First-principles data

Calculations on Na2Li4CdCl8 in I4/mmm with PBEsol+D3(BJ) yield an electron effective mass of 0.46 m0.
With AM05, we obtain for Cs3KAg4O4 in Imm2 an electron effective mass of 0.45 m0.
Calculations on Cd4SeS2Te in Pm with WC yield an electron effective mass of 0.07 m0.
With WC, we obtain for CsKF2 in P4/mmm an electron effective mass of 0.48 m0.
With PBE+D3(BJ), we obtain for a nanosheet of HfZrS4 in P2/m (number of layers: 3) (remark: doubtful) an electron effective mass of 0.43 m0.
Calculations on W3MoS5TeSe2 in Pm with GLLB-SC (remark: doubtful) yield an electron effective mass of 0.57 m0.
With PBE+D3(BJ), we obtain for a sheet of Bi3SbTe6 in Cm (2 layers) an electron effective mass of 0.09 m0.
With PBEsol, we obtain for Al3GaSb2As2 in Cmm2 (remark: doubtful) an electron effective mass of 0.12 m0.
Calculations on Bi4Se3SCl4 in Pm with PBE+D3(BJ) yield an electron effective mass of 0.34 m0.
With LDA, we obtain for a sheet of InGaS2 in R3m (4 layers) an electron effective mass of 0.20 m0.
With PBEsol, we obtain for Ta5NbO15 in P1 an electron effective mass of 2.69 m0.
With LDA, we obtain for In3Ga3Se2Te4 in Cm an electron effective mass of 0.19 m0.
Calculations on MgZnGe2O6 in R3 with PBE+D3(BJ) yield an electron effective mass of 0.28 m0.
With PBE, we obtain for Cs4LiAgV2O8 in Cm (remark: doubtful) an electron effective mass of 3.92 m0.
Calculations on SrCaTiSnO6 in Pmmm with BLYP yield an electron effective mass of 0.37 m0.
With PBE, we obtain for In3Ga3AsP5 in Cm an electron effective mass of 0.07 m0.
With PBEsol, we obtain for Pb2ZrTiO6 in Amm2 (remark: doubtful) an electron effective mass of 0.31 m0.
Calculations on Ba2Sr2Hf3ZrO12 in P-1 with r²SCAN yield an electron effective mass of 0.57 m0.
Calculations on ScInO3 in R32 with PBE yield an electron effective mass of 0.35 m0.
With PBEsol, we obtain for Y2Ga4ScAlN8 in P3m1 an electron effective mass of 0.23 m0.
With PBE, we obtain for PbCdSSe in R3m an electron effective mass of 0.22 m0.
Calculations on Al3InGaAs5 in Pm with PBEsol yield an electron effective mass of 0.07 m0.
Calculations on Al4AsP3 in P-43m with LAK yield an electron effective mass of 0.32 m0.
With LDA, we obtain for Cd2Hg2Zn4P4Br3Cl in Fmm2 an electron effective mass of 0.15 m0.
Calculations on InAlO3 in R32 with PBEsol yield an electron effective mass of 0.26 m0.
Calculations on Ge2HfSi3N8 in Pm with LAK yield an electron effective mass of 0.45 m0.
Calculations on HfGeSi4N8 in P1 with PBEsol yield an electron effective mass of 0.64 m0.
Calculations on K3NaAg8S6 in Cm with r²SCAN yield an electron effective mass of 0.23 m0.
Calculations on ScGaN2 in P3m1 with r²SCAN+D3(BJ) yield an electron effective mass of 0.23 m0.
Calculations on a nanosheet of Th2SeS5 in Pm (1L) with rVV10 yield an electron effective mass of 0.35 m0.
Calculations on ScInN2 in R-3m with r²SCAN yield an electron effective mass of 0.73 m0.
Calculations on a nanosheet of Si3H in P-3m1 (1L) with GLLB-SC yield an electron effective mass of 0.22 m0.